{"formula": "amorphous TiO2", "case": "reaction Ti-O + H2O → Ti-OH + H-O of one molecule with one Ti-O bond, at one 1.88 Å bond picked for a low transition state, with the attacked Ti bonded to 5 O, and the leaving O to 3 Ti at angles of 101° and 127° to the bond, in the product", "xc": "r²SCAN+rVV10", "remark": "a learned potential made the glass; other bonds change too; the attacked bond doesn't fully break", "distance from the attacked Ti to the leaving O [Å]": 2.06, "distance from the attacked Ti to the molecule's O [Å]": 1.97, "distance from the molecule's O to the transferred H [Å]": 2.11, "distance from the leaving O to the transferred H [Å]": 0.98}
{"formula": "gas-phase dissociative electron attachment e⁻ + ZnEt(OiPr) → ZnEt⁻ + OiPr", "xc": "r²SCAN-D4//ωB97X-D3(BJ)", "remark": "not checked against measurements", "thermochemical threshold energy at 0 K [eV]": 2.91}
{"formula": "TiN(111) covered by a complete O layer continuing the N sublattice, with H on one third of the O atoms", "case": "reaction O-H* + Ru(EtCp)(NC4H4) → O-Ru(EtCp)* + pyrrole (Ru(EtCp)(NC4H4) = (ethylcyclopentadienyl)(pyrrolyl)ruthenium), in-plane cell area 0.93 nm²", "xc": "RPBE//r²SCAN+rVV10", "remark": "r2SCAN+rVV10 missed its lab check on barriers; a higher saddle may lie on the way; an unconfirmed saddle", "activation barrier (from the adsorbed state) [eV]": 2.08, "transition-state energy (relative to the separated reactants) [eV]": 2.02}
{"formula": "Rh", "sg": "Fm-3m", "case": "P on Rh's site", "xc": "GGA-PBEsol", "remark": "this method missed its lab check", "change in formation energy at a hydrostatic volume change of -1.5% [meV]": -51, "change in formation energy at a hydrostatic volume change of +1.5% [meV]": 45, "change in formation energy at -2% biaxial strain in the (111) plane [meV]": -146, "change in formation energy at +2% biaxial strain in the (111) plane [meV]": 37, "change in formation energy at -1% strain under uniaxial stress along [100] [meV]": -22, "change in formation energy at +1% strain under uniaxial stress along [100] [meV]": 3}
{"formula": "amorphous multicomponent oxide with In, Ga and Zn cations in a mole ratio of 2:2:1", "case": "O atom (bonded to 2 In and 1 Zn at 1.85 to 2.07 Å), quenched sample no. 6, free of defects", "xc": "HSE06 on r²SCAN geometries", "remark": "such values missed their lab check; a learned potential made the glass", "quadrupole coupling C_Q of ¹⁷O [MHz]": 4.61}
{"formula": "β-YAl₃", "sg": "R-3m, no. 166", "case": "r2SCAN-relaxed structure", "xc": "GGA-PBEsol", "mean Fermi velocity [×10⁵ m/s]": 6.32}
{"formula": "aqueous reaction HfF₃-OSi(OH)₃ + HF (Hf–O cleavage, Hf silicate cluster model)", "case": "plus 3 explicit H2O, etchant conc. 1 M, route beginning with attachment of the incoming group to the metal", "xc": "r²SCAN-D4/SMD//B3LYP-D4", "remark": "this method missed its lab check; in ωB97M-V/SMD it lies below a neighboring minimum, so is no barrier from that side; includes the metal's uptake of water; the metal may hold too few waters; forms with a further bridge, which can be much lower, were left out", "Gibbs energy of the second transition state relative to the separated reactants (H transfer, 25 °C) [kJ/mol]": -48.1, "Gibbs energy of the third transition state relative to the separated reactants (H transfer, 25 °C) [kJ/mol]": -89.3}
{"formula": "the reaction SiI3OC(CH3)(CHC(CH3)(O))* → acac* + SiI3* on Si-terminated IrSi(011) (axes b < a < c)", "case": "acac: acetylacetonate", "xc": "harmonic transition-state theory on optB88-vdW//rev-vdW-DF2", "remark": "the same calculation in rev-vdW-DF2 missed its lab check on barriers; only an estimate, as no saddle converged; further bonds break past the saddle", "log10 of the backward rate constant in s⁻¹ (300 °C, per site at unit coverages)": -0.9, "log10 of the reaction probability per collision from the gas (300 °C)": 0.0}
{"formula": "elementary step COOH* → CO₂* + H* on the N-terminated (10-11) surface of ε-phase TaN", "xc": "harmonic transition-state theory on rev-vdW-DF2", "remark": "this method missed its lab check on barriers", "log10 of the forward rate constant in s⁻¹ (200 °C)": 10.7, "log10 of the forward rate constant in s⁻¹ (300 °C)": 11.0, "log10 of the forward rate constant in s⁻¹ (400 °C)": 11.3, "log10 of the backward rate constant in s⁻¹ (300 °C, per site at unit coverages)": 0.1}
{"formula": "amorphous In-Ga-Zn oxide (In:Ga:Zn = 2:1:2)", "case": "Ga atom (bonded to 5 O; 3.28 Å from the defect) at an O vacancy (charge +2; the missing O was bonded to 1 In and 2 Ga; nearest metals Ga at 2.6 Å, In at 2.7 Å, Ga at 2.8 Å, Zn at 3.3 Å and Ga at 3.3 Å)", "xc": "r2SCAN meta-GGA", "remark": "not checked against measurements; a learned potential made the glass; without the cell's charged background, about 0.2 eV higher per unit of positive charge; with the core hole its sign may differ", "initial-state Ga 1s binding-energy shift (relative to its element's mean in the defect-free film) [eV]": -0.23, "initial-state Ga 1s binding-energy shift (relative to the same atom without the defect) [eV]": 0.09}
{"formula": "the gas-phase dissociative ionization e⁻ + TaOF2 → TaF2⁺ + O + 2 e⁻", "xc": "B2GP-PLYP-D3(BJ)//ωB97X-D3(BJ)", "remark": "not checked against measurements", "thermochemical threshold energy at 0 K [eV]": 16.18}
{"formula": "C interstitial at the (-5 -3 4)/(-3 2 1) asymmetric GB (31°) of θ-CuAl₂", "case": "site at rank 2 of 95 in descending stability according to a machine-learned interatomic potential, solute atoms per area 0.91 nm⁻²", "xc": "r²SCAN + Landauer transport", "remark": "this method missed its lab check on pure metals' clean boundaries", "specific resistance added to the clean boundary's [fΩ m²]": 0.063, "specific resistance [fΩ m²]": 1.06, "mean electron reflection probability (incident from the (-5 -3 4) grain) [%]": 50.9, "mean electron reflection probability (incident from the (-3 2 1) grain) [%]": 49.4, "Landauer conductance per area [×10¹⁵ S/m²]": 0.4722}
{"formula": "NH(CH3)2 adsorbed on clean Ir(111)", "case": "molecularly adsorbed at 0.98 per nm²", "xc": "rev-vdW-DF2", "remark": "the same calculation in r2SCAN+rVV10 missed its lab check", "adsorption energy (negative if bound) [eV]": -1.51}
{"formula": "amorphous Ga₂O₃", "case": "Ga atom (bonded to 4 O; 3.79 Å from the defect) at an O vacancy (charge +2; the missing O was bonded to 2 Ga; nearest metals Ga at 2.4 Å, Ga at 2.7 Å, Ga at 3.0 Å, Ga at 3.3 Å and Ga at 3.5 Å)", "xc": "HSE06 on r²SCAN geometries", "remark": "such values missed their lab check; a learned potential made the glass", "quadrupole coupling C_Q of ⁷¹Ga [MHz]": 20.4}
{"formula": "an isolated pair of neutral O and Au atoms", "case": "lowest electronic state found, relative to the separate atoms", "xc": "scalar-relativistic MP2", "remark": "not checked against measurements", "interaction energy (1.8 Å apart) [eV]": -1.802}
{"formula": "reaction RuOF4(g) + 1/3 (CH3)3CNH2(g) → Ru(s) + 2/3 CF2O(g) + 1/3 HCN(g) + 1/3 CO(g) + 1/3 H2(g) + 8/3 HF(g)", "xc": "CCSD(T) with measured sublimation enthalpies", "reaction enthalpy at 298 K [eV]": -3.87}
{"formula": "an interstitial H2 molecule in amorphous In-Ga-Zn oxide (In:Ga:Zn = 1:1:4)", "xc": "HSE06 hybrid DFT", "remark": "a learned potential made the glass; not checked against measurements", "standard deviation over sites beside voids of the lowest single-hop barrier (charge 0, from H2 to one H on metal and a hydroxyl) [eV]": 0.18, "standard deviation over sites beside voids of the lowest single-hop barrier (charge 0, H2 moves to another place) [eV]": 0.25}
{"formula": "wet-etch step in which aqueous H₂F₃⁻ breaks the Si-O bond of the SiO₂ cluster model Si(OH)₃-OSiH₃", "case": "plus 3 explicit H2O, etchant conc. 1 M, proceeding associatively", "xc": "ωB97M-V/SMD//B3LYP-D4", "remark": "this method missed its lab check", "electronic energy of the third intermediate relative to the separated reactants (adduct) [kJ/mol]": -41.6, "electronic energy of the fourth transition state relative to the separated reactants (Si-O breaks) [kJ/mol]": -48.8, "electronic energy of the product complex relative to the separated reactants [kJ/mol]": -64.9}
{"formula": "the gas-phase dissociation CF3CH2OH → OCH2CF3 + H", "case": "parent molecule: 2,2,2-trifluoroethanol", "xc": "CCSD(T)//ωB97X-D3(BJ)", "remark": "not checked against measurements", "bond dissociation energy at 0 K [eV]": 4.55}
{"formula": "Si₀.₅Ge₀.₅(100)-(2×1) slab whose dimer atoms each carry one H", "case": "surface Si atom (bonded to 3 Ge, and to O of the adsorbate; level with the adsorbate-free surface's top heavy atom) beside reacted butanal (turned into C4H9O (with H from the slab, on Si)), areal coverage of 0.82 per square nanometer", "xc": "r²SCAN+rVV10", "remark": "one random arrangement of the alloy; other products may be lower", "shortest bond length Si-Ge [Å]": 2.40, "longest bond length Si-Ge [Å]": 2.44, "bond length Si-O (to the adsorbate) [Å]": 1.65}
{"formula": "tetragonal SrAg₂Ge₂ (strontium silver germanide)", "sg": "I4/mmm, no. 139", "case": "r2SCAN-relaxed structure", "xc": "r²SCAN + SOC", "ballistic conductance per area (across the (001) plane) [×10¹⁵ S/m²]": 0.547, "ballistic conductance per area (across the (100) plane) [×10¹⁵ S/m²]": 0.425, "ballistic conductance per area (across the (110) plane) [×10¹⁵ S/m²]": 0.429, "ballistic conductance per area (across the (101) plane) [×10¹⁵ S/m²]": 0.447, "ballistic conductance per area (across the (111) plane) [×10¹⁵ S/m²]": 0.437}
{"formula": "gas-phase abstraction Ir(acac)(cod) + H → Ir(cyclo[CH2CH2CHCHCH2CHCHCH])(acac) + H2", "case": "acac: acetylacetonate, cod: 1,5-cyclooctadiene", "xc": "ωB97X-D3(BJ)", "Hirshfeld charge on the Ir in the first product [e]": 0.20, "H-H distance (new bond in the second product) [Å]": 0.76, "H-H Mayer bond order (new bond in the second product)": 1.00}
{"formula": "CH₃C(CH)O* + O* → CH₃C(C)O* + OH* step on the (110) surface of Mo", "xc": "optB88-vdW//rev-vdW-DF2", "remark": "not checked against measurements", "reaction energy (each species adsorbed separately) [eV]": 0.79}
{"formula": "gas-phase dissociative electron attachment e⁻ + AlMe2(SiMe3) → AlMe2 + SiMe3⁻", "xc": "ωB97M-V//ωB97X-D3(BJ)", "remark": "not checked against measurements", "thermochemical threshold energy at 0 K [eV]": 2.10}
{"formula": "GaN (gallium nitride)", "case": "gallium vacancy next to boron on the gallium site, charge -2, spin 1/2, about C1 symmetry, nucleus: Ga with 4 N at 1.94 to 2.00 Å, 3.25 Å from the atom with the most spin", "xc": "HSE06 hybrid DFT", "remark": "the isotropic part lacks core polarization", "principal ⁶⁹Ga hyperfine value (smallest in size) [MHz]": -7.12, "principal ⁶⁹Ga hyperfine value (middle in size) [MHz]": -8.62, "principal ⁶⁹Ga hyperfine value (largest in size) [MHz]": -9.35}
{"formula": "gas-phase dissociative electron attachment e⁻ + Mo(SiMe3)F5 → MoF5⁻ + SiMe3", "xc": "B2GP-PLYP-D3(BJ)//ωB97X-D3(BJ)", "remark": "not checked against measurements; the neutral has a lower form", "thermochemical threshold energy at 0 K [eV]": -1.70}
{"formula": "the aqueous cleavage of the Ge-Si bond of GeH2-Si on an edge of a ten-atom cage cut from silicon and capped with H, as on a (100) face, with Si elsewhere (a cluster model of SiGe) by HF", "case": "3 further explicit waters, etchant at 1 mol/L, direct path with no adduct", "xc": "PBE0-D3(BJ)/SMD//B3LYP-D4", "remark": "this method missed its lab check", "Gibbs energy of the reactant complex relative to the separated reactants (25 °C) [kJ/mol]": 25.7, "Gibbs energy of the transition state relative to the separated reactants (Ge-F forms, Ge-Si breaks and 4 H transfers, 25 °C) [kJ/mol]": 176.5, "Gibbs energy of the product complex relative to the separated reactants (25 °C) [kJ/mol]": 57.3}
{"formula": "amorphous multicomponent oxide with In, Ga and Zn cations in a mole ratio of 1:4:1", "case": "In atom (neighbours O at 2.07, 2.09, 2.12, 2.19 and 2.20 Å; nearest metal Ga at 3.00 Å; 4.5 Å from the defect) at an O vacancy (charge +1; the missing O was bonded to 3 Ga; nearest metals Ga at 1.7 Å, Ga at 2.1 Å, Ga at 2.4 Å, Ga at 3.4 Å and In at 3.6 Å)", "xc": "LAK on r²SCAN geometries", "remark": "not checked against measurements; a learned potential made the glass; the isotropic part lacks core polarization; this form is never the stable one in HSE06", "isotropic ¹¹⁵In hyperfine coupling [MHz]": 38.2, "principal ¹¹⁵In hyperfine value (smallest in size) [MHz]": 36.4, "principal ¹¹⁵In hyperfine value (middle in size) [MHz]": 36.9, "principal ¹¹⁵In hyperfine value (largest in size) [MHz]": 41.2}
{"formula": "aqueous conversion of [Hg(C2H8N2)(H2O)3]²⁺ (distorted square pyramidal, singlet, ligand bound by 2 amine N) to [Hg(C2H9N2)(OH)(H2O)]²⁺ (T-shaped, singlet, ligand bound by 1 amine N, protonated at amine N)", "case": "balanced by liquid water; ligand, in any protonation state: ethylenediamine", "xc": "ωB97M-V/SMD//B3LYP-D4 with no outer waters", "remark": "not checked against measurements", "standard Gibbs energy change at 25 °C [kJ/mol]": -8.5}
{"formula": "the reactant complex of the gas-phase ligand exchange MoF5 + Al(CH3)2Cl → MoClF4 + Al(CH3)2F", "case": "doublet", "xc": "ωB97M-V//ωB97X-D3(BJ) (ωB97X-V for some structures)", "remark": "not checked against measurements", "enthalpy at 298 K relative to the separated reactants [kJ/mol]": -121.8}
{"formula": "hydroxylated (-111) surface of monoclinic HfO₂ with 2.3 terminal OH/nm² and 2.3 bridging OH/nm²", "case": "band of the bend of OH bonded to two Hf (mixed with the W-O stretch of O bonded to W; the highest in wavenumber of 4 such; one mode per cell) at the reacting site after the step O-H* + WF6 → O-WF5* + HF, 1.3 nm² per periodic cell", "xc": "rev-vdW-DF2", "remark": "such values missed their lab check in r2SCAN+rVV10; the product may have lower forms", "harmonic wavenumber [cm-1]": 999}
{"formula": "gas-phase reaction ZrCp2(OtBu)2 → ZrCp2(OtBu) + OtBu", "xc": "ωB97M(2)//PBE0-D3(BJ)", "remark": "not checked against measurements", "bond dissociation enthalpy at 298 K [kJ/mol]": 404.0}